Simulation summary

sodium strontium arsenide NaSrAs [#216], (110) slab, 12.6-Å-thick slab; DFT-PBEsol; electron affinity: 2.79 eV
intermetallic YCo$_2$Zn [#160], neutral Zn antisite on the Co site (site 1 of 2), 32-atom simulation cell, with respect to the elemental phases; SevenNet-l3i5 (machine-learned potential); formation energy: 0.38 eV
Ta5CN4 [P-6m2], B substituting for N (site 2 of 2), 1 in 16; rev-vdW-DF2 (remark: doubtful: it includes the strain energy of another functional's geometry); substitution energy: 3.48 eV
barium indium telluride Ba$_2$InTe$_4$ [#11], (001) slab, 9.3-Å-thick slab; SCAN+rVV10 (remark: doubtful: it includes the strain energy of another functional's geometry); surface energy: 0.36 J/m2
ZrTaIr2 [P4/mmm], neutral Ir vacancy, 32-atom cell; DFT-HSE06; density of states within about 0.4 eV of the Fermi level: 0.520 states/eV per atom
LaCoN3 [C2/m], neutral F interstitial, 30-atom cell; DFT-r2SCAN; theoretical widest gap near the Fermi level: 0.328 eV; theoretical gap between filled and empty levels: 0.000 eV
HfTiVS$_4$Te$_2$ [#8]; rev-vdW-DF2; magnetic moment: 0.21 μB/atom
iron bismuth tin oxide FeBi$_2$SnO$_6$ [#14], (010) slab, 12.0-Å-thick slab; DFT-HSE06; electron affinity: 2.90 eV
intermetallic Ni$_3$AuSn$_6$ [#166], (11-20) slab, 8.5-Å-thick slab; DFT-HSE06 (remark: doubtful: it includes the strain energy of another functional's geometry); surface energy: 0.82 J/m2
barium tungsten oxide Ba$_3$W$_2$O$_9$ [#167], W-site Al, 1/4 substitution; r2SCAN+rVV10; net spin moment of the cell: 3 μB; largest spin moment on one atom: 0.663 μB
NaAgGaBO4 [I-4]; DFT-HSE06; formation energy: -1.77 eV/atom
Ga$_8$TeSe$_6$S [#156], neutral Ga vacancy (site 3 of 8), 48-atom simulation cell, with respect to the elemental phases; r2SCAN+D3(BJ)-ATM (remark: doubtful: it includes the strain energy of another functional's geometry); formation energy: 1.50 eV
PtCo7Si3Ge [Pm], neutral Si vacancy (site 2 of 3), 24-atom cell, from the pure elements; DFT-HSE06 (remark: doubtful: it includes the strain energy of another functional's geometry); formation energy: 0.55 eV
Cu2HgS3SeSn [Cm]; DFT-PBEsol; energy of mixing from Cu2HgSnSe4 and Cu2HgSnS4 in the I-42m structure: 2.205 meV/atom
potassium lithium iodide K$_2$Li$_3$I$_5$ [#12], Li-site Zn (4-fold site), 1/9 substitution; r2SCAN+rVV10; substitution energy: 3.30 eV
Si$_4$SeS$_3$ [#5]; DFT (LDA) (remark: doubtful: it relaxed to a cell whose proportions differ from the given one's by over 8%); formation energy: -0.37 eV/atom
intermetallic Mg$_6$Pt$_2$Ag [#164]; SevenNet-0 (machine-learned potential); lowest optical phonon at the zone centre (negative if imaginary): 18.45 cm⁻¹
Bi$_2$Sb$_2$S$_3$Te$_3$ [#10], atomically thin sheet, 2L; HISS; theoretical band gap: 0.59 eV
SrMg5Y4 [P4/mmm], neutral Mg vacancy (site 1 of 3), 40-atom cell, from the pure elements; DFT-PBEsol; formation energy: 1.61 eV
intermetallic TiTaIr$_2$ [#123], neutral Ti vacancy, 32-atom simulation cell, with respect to the elemental phases; PET-MAD-S 1.6 (machine-learned potential); formation energy: 2.18 eV
LaFAt$_2$ [#160], At-site Te (site 1 of 2), 1/14 substitution; HSE06+D3(BJ); theoretical widest gap near the Fermi level: 2.403 eV; theoretical gap between filled and empty levels: 0.000 eV; net spin moment of the cell: 1 μB; largest spin moment on one atom: 0.557 μB
intermetallic HfPd$_2$In [#123], (110) slab, 7.1-Å-thick slab; r2SCAN+SOC; density of states within about 0.2 eV of the Fermi level: 0.601 states/eV per atom
magnesium cadmium zinc telluride MgCdZn$_2$Te$_4$ [#6]; SevenNet-l3i5 (machine-learned potential); bulk modulus: 39 GPa
Mg$_2$SSe [#31]; PET-OMat-S (machine-learned potential); formation energy: -1.33 eV/atom